Calculated properties

At the one-shot HSE06 on r²SCAN+rVV10 orbitals and geometries level, a free-standing (001) slab of polar orthorhombic (Pca21) Hf0.5Zr0.5O2 with 6 cation layers (polar axis c, Hf and Zr in alternating planes, 1×2 cell, with 2 OH⁻ on the positive face and 2 H⁺ on the negative face, doped with 2 Nd for Hf and 1 O vacancy per 53 Å² cell, dopants in the outermost cation layer at the positive face) (remark: not checked against measurements; includes a lasting rearrangement of the host) shows a Nd dopant solution energy vs. hexagonal Nd2O3 taken in and monoclinic HfO2 expelled of -0.608 eV per Nd. According to PBEsol on r²SCAN+rVV10 geometries, a freestanding HfO2 membrane with (001) faces and 6 cation layers, derived from the monoclinic P21/c polymorph (2x1 cell, bare film, Nd-doped at 2 Hf sites with 1 O vacancy, cell area 53 Å², dopants in the 2nd cation layer) (remark: not checked against measurements) has a Nd dopant solution energy vs. hexagonal Nd2O3 taken in and monoclinic HfO2 expelled of 0.572 eV per Nd and a change in vacuum-level offset upon doping (face nearer the dopants minus far face) of -0.95 eV.